When NbTi₂InB (space group No. 123) is calculated with hybrid DFT (HSE06) (remark: without LO-TO splitting), the highest-frequency Γ mode without LO–TO splitting is 706 cm-1. When cinnabar (mercuric sulfide) (space group No. 154) (biaxial ε_∥ = +3%, (0001) plane) is calculated with rev-vdW-DF2, the E(ε) − E(0) is 3.933 meV per atom and the mean biaxial stress (tension positive) is 0.799 GPa. We ran rev-vdW-DF2 on Zr₂CuAl (space group No. 139) (remark: doubtful: it includes the strain energy of another functional's geometry) and found that its formation energy per atom is -0.28 eV per atom. We ran DFT (r2SCAN) on cubic gallium(III) nitride (uniaxial [111] strain of +3%, laterally clamped) and found that its E(ε) − E(0) is 12.57 meV per atom and its longitudinal stress in uniaxial tension (+) or compression (−) is 11.62 GPa. When InB₅P₃Sb₃ (space group No. 156) is calculated with r2SCAN+rVV10, the calculated VBM–CBM gap is 0.00 eV. When CdHgTeSe (space group No. 8) is calculated with DFT (r2SCAN), the average nearest-neighbor distance at the 4-coordinate Cd site is 2.737 Å. We ran HSE12s on CaHfSb (space group No. 129) and found that its calculated VBM–CBM gap is 0.00 eV. When TiHf4 (space group R-3m) is calculated with TASK, the near-Fermi-level density of states (DOS, window half-width ≈ 0.2 eV) is 0.907 states/eV per atom, the spin polarization near E_F is -16.50 % and the largest atomic spin magnetic moment is 1.555 μ_B. We ran hybrid DFT (HSE06) on CdHgZn2S4 (space group Cm) (at 4 GPa) and found that its lowest zone-centre optic mode frequency (negative when imaginary) is 26.62 cm-1. When Ta₂CoNi₃ (space group No. 166) is calculated with hybrid DFT (HSE06), the cell volume per atom is 12.5 A^3/atom. Experiment gives TiSi2 (Fddd) a resistivity of 18 μΩ cm (bulk material, depends strongly on preparation). We ran DFT (r2SCAN) on C54 titanium disilicide (space group No. 70) and found that its intrinsic resistivity at 300 K is 11.2 μΩ·cm. When La2NiP2 (space group I4/mmm) (+3% biaxial strain in the (100) plane) is calculated with CHGNet 0.3.0 (machine-learned potential), the E(ε) − E(0) is 15.28 meV per atom and the mean biaxial stress (tension positive) is 3.086 GPa.